{"formula": "clean RuAl(110) surface", "case": "Cl atom (bonded to Al and 2 Ru of the surface) of reacted HfCl4 (split into Cl3Hf (on Al and Ru) and Cl (on Al and Ru)), surface coverage 1.00 nm⁻²", "xc": "PBEsol ΔSCF on r²SCAN+rVV10 geometries", "remark": "its lab check passed, but had no case like this; other products may be lower", "binding energy Eb of the chlorine 2p3/2 level with respect to the Fermi energy after calibration to one experimental line [eV]": 198.95}
{"formula": "bare CoSi2(111) slab whose topmost trilayer is Si–Co–Si", "case": "surface Co atom (bonded to 7 Si, and to B of the adsorbate; 0.4 Å below the adsorbate-free surface's top heavy atom) beside reacted BF3 (split into BF2 (on Co) and F (on Si)), surface coverage 0.91 nm⁻²", "xc": "PBEsol ΔSCF on r²SCAN+rVV10 geometries", "remark": "its lab check passed, but had no case like this; its calibration, in a metal, may not carry over; other products may be lower", "binding energy Eb of the cobalt 2p3/2 level with respect to the Fermi energy after calibration to one experimental line [eV]": 778.63}
{"formula": "gas-phase dissociative ionization e⁻ + GaMe2(iBu) → GaMe2 + iBu⁺ (rearranged) + 2 e⁻", "xc": "ωB97M-V//ωB97X-D3(BJ)", "remark": "not checked against measurements", "0 K thermochemical limit for the reaction [eV]": 9.45}
{"formula": "clean W(110) surface", "case": "reaction AlMe3 → AlMe2* + Me* (AlMe3 = trimethylaluminium) at a full inhibitor layer of (dimethylamino)trimethylsilane (bound by SiMe3(NMe2) → SiC5H14N* + ½ H2; 2.0 per nm²), cell footprint 1.48 nm², gas pressure set to 10 Pa", "xc": "transition-state theory on optB88-vdW//r²SCAN+rVV10", "remark": "not checked against measurements; with estimated vibrations", "base-10 logarithm of the per-site forward rate in s⁻¹ at 250 °C, assuming no reverse reaction": 4.4}
{"formula": "amorphous Si3N4 with 4.3 NH2 and 4.3 NH per 100 Å² of surface", "case": "reaction Mo(CO)6 → Mo(CO)5* + CO at a full inhibitor layer of benzenethiol (bound by PhSH + NH2* → C6H5S* + NH3; 3.4 per nm²), less one molecule per cell,, cell footprint 1.16 nm², gas pressure set to 10 Pa", "xc": "transition-state theory on HSE06-D3(BJ)//r²SCAN+rVV10", "remark": "not checked against measurements; an unconfirmed saddle; its edge-sharing tetrahedra may be unusually reactive; one patch of a glass that a learned potential made; the slab has a lower form; with estimated vibrations", "log10 of the net turnover frequency in s⁻¹ at 150 °C, neglecting competing reactions": -12.3, "log10 of the net turnover frequency in s⁻¹ at 250 °C, neglecting competing reactions": -10.1, "log10 of the net turnover frequency in s⁻¹ at 350 °C, neglecting competing reactions": -8.5}
{"formula": "an O vacancy near the interface of amorphous HfO2 on amorphous InGaZnO4", "case": "6.5 Å into the amorphous InGaZnO4 from interface 2, at a site bonded to 1 Ga + 1 In + 1 Zn", "xc": "HISS", "remark": "one site in one model; a metastable level in HSE06; the same calculation in HSE06 missed its lab check", "Et − Ev (+1/0), a-InGaZnO4 [eV]": 2.27}
{"formula": "isolated slab with 6 metal-atom layers built from bulk P21/c HfO2 in the (001) orientation", "case": "2×1 cell, bare, doped with 2 Al for Hf and 1 O vacancy per 53 Å² cell, dopants in the outermost cation layer", "xc": "LDA on r²SCAN+rVV10 geometries", "remark": "the same calculation in r2SCAN+rVV10 missed its lab check", "segregation energy E_seg relative to the slab centre (negative = favourable) [eV per Al]": -1.356}
{"formula": "low-density a-InGaZnO4 (ρ = 5.53 g/cm³)", "case": "In atom (neighbours O at 2.01, 2.06, 2.07 and 2.13 Å; nearest metal In at 3.18 Å; 3.41 Å from the defect) at an O vacancy (charge +1; the missing O was bonded to 1 In, 1 Ga and 1 Zn; nearest metals In at 2.3 Å, Zn at 2.3 Å, Ga at 2.6 Å, Zn at 3.2 Å and Zn at 3.4 Å)", "xc": "HSE06 on r²SCAN geometries", "remark": "a learned potential made the glass; it may ionize in a larger cell", "Ns↑ − Ns↓ in the atom's PAW sphere [electrons]": 0.005, "p-orbital spin population in the atom's PAW sphere [electrons]": 0.000, "local d spin magnetization in the PAW sphere [electrons]": -0.001}
{"formula": "quartz (silica)", "sg": "No. 154", "case": "N interstitial (N_i), charge -1, atom: N with 1 O at 1.46 Å and 2 Si at 1.70 Å, part of the defect", "xc": "HSE06 ΔSCF on r²SCAN geometries", "remark": "such values missed their lab check", "N 1s core-level binding energy shift relative to substitutional N on the O site in charge state -1 [eV]": 3.55}
{"formula": "a-Si:H with 10 at.% H (H12Si108 model)", "case": "reaction Si-Si + HF → Si-F + H-Si of one molecule with one Si-Si bond, at one 2.43 Å bond picked for a low product, with the attacked Si bonded to 4 Si, and the leaving Si to 4 Si at angles of 62°, 91° and 119° to the bond", "xc": "PBE0-D3(BJ) on r²SCAN+rVV10 geometries", "remark": "the same calculation in r2SCAN+rVV10 missed its lab check on reaction energies; a learned potential made the glass; some cells of the glass have a lower form", "product-state energy with the free molecule plus empty glass as the zero of energy (negative = more stable) [eV]": -2.19}
{"formula": "gas-phase reaction MoCpEt(CO)3 + NH3 → MoEt(NH2)(CO)3 + CpH", "xc": "transition-state theory on ωB97M-V//PBE0-D3(BJ)", "remark": "not checked against measurements; the saddle lies below the separated products; the barrier from the reactants' complex may be much higher", "log10 k_eff (s⁻¹) per molecule at 100 Pa co-reactant pressure and 200 °C": -19.2, "log10 k_eff (s⁻¹) per molecule at 100 Pa co-reactant pressure and 300 °C": -15.4, "log10 k_eff (s⁻¹) per molecule at 100 Pa co-reactant pressure and 400 °C": -12.8}
{"formula": "ScCu2", "sg": "I4/mmm", "xc": "r2SCAN meta-GGA", "remark": "not checked against measurements", "electron-phonon interaction constant lambda": 0.229, "λtr (∥ a)": 0.269, "transport electron-phonon coupling constant λtr along c": 0.228, "ω_log [meV]": 14.8}
{"formula": "amorphous In-Ga-Zn oxide (In:Ga:Zn = 1:1:2)", "case": "O atom (of a hydroxyl; neighbours Zn at 1.97 Å (which has 4 O), In at 2.13 Å (6 O); H at 0.986 Å; 0.99 Å from the defect) at interstitial H (charge +1; as a hydroxyl; nearest metals Zn at 2.6 Å, In at 2.6 Å, In at 2.8 Å, Zn at 2.8 Å and Ga at 3.0 Å)", "xc": "LAK with a full core hole on r²SCAN geometries", "remark": "such values missed their lab check; a learned potential made the glass", "shift in the O K-edge absorption threshold with respect to the same atom without the defect [eV]": 1.62, "O K-edge NEXAFS centroid shift referenced to the same atom without the defect [eV]": 1.25}
{"formula": "*BCl3 → *BCl2 + *Cl on Mo(321) predosed with boron to 23.4 atoms nm⁻²", "case": "cell cross-section 1.11 nm^2", "xc": "harmonic transition-state theory on RPBE//rev-vdW-DF2", "remark": "the surface itself rearranges; the layer rearranges into a lower form than its reference; the layer has a lower arrangement that the search missed; the saddle has no imaginary mode on a rigid slab; counts from the reactant's rearranged layer", "log10(k_rev/s⁻¹) at 300 °C, per site at unit coverages": 7.1}
{"formula": "gas-phase abstraction Si(CH3)3(N(CH3)2) + CH3 → Si(CH2)(CH3)2(N(CH3)2) + CH4", "xc": "CCSD(T)//ωB97X-D3(BJ)", "molar reaction enthalpy ΔrH at T = 298 K [kJ mol⁻¹]": -15.2}
{"formula": "vitreous Zr2Al2O7", "case": "reaction Zr-O + H2O → Zr-OH + H-O of one molecule with one Zr-O bond, for cleavage of one 2.18 Å bond selected for a low transition-state energy, where the attacked Zr has 6 O neighbors and the departing O has 3 Zr neighbors, with angles of 104° and 133° to the bond at that O", "xc": "PBE0-D3(BJ) on r²SCAN+rVV10 geometries", "remark": "barely checked against measurements; a learned potential made the glass; other bonds change too; probably about 0.2 eV too low, to judge by coupled cluster on molecules; the search is unsure in glasses with a metal; includes the molecule's move from another atom, where it may react more easily; next to no barrier is left with zero-point energy; the attacked bond doesn't fully break; a higher saddle may lie on the way", "activation energy relative to the molecule's lowest-energy state next to the bond [eV]": 0.01}